formula, system, theory, result
gas-phase ligand exchange Co(Me-amd)2 + AlCl3 → Co(Me-amd)Cl + Al(Me-amd)Cl2, "Me-amd: N,N'-dimethylacetamidinate", ωB97X-D3(BJ), "reacting Co-N bond length in reactant 1 2.03 Å; Mayer bond order of the first reactant's reacting cobalt–nitrogen bond 1.08; q_Hirshfeld(Co) in the first reactant 0.37 e; bond distance d(Al–Cl) (reactant 2, reacting bond) 2.07 Å; BO_Mayer(Al–Cl) of the reacting bond in reactant 2 1.27; Hirshfeld charge of the aluminum atom in the second reactant 0.54 e"
gas-phase protolysis Co(Me-amd)2 + HI → Co(Me-amd)I + HMe-amd, "HMe-amd: N,N'-dimethylacetamidine, Me-amd: N,N'-dimethylacetamidinate", ωB97X-D3(BJ), "reacting Co-N bond length in reactant 1 2.03 Å; Mayer bond order of the first reactant's reacting cobalt–nitrogen bond 1.08; q_Hirshfeld(Co) in the first reactant 0.37 e; bond distance d(H–I) (reactant 2, reacting bond) 1.61 Å; BO_Mayer(H–I) of the reacting bond in reactant 2 0.99"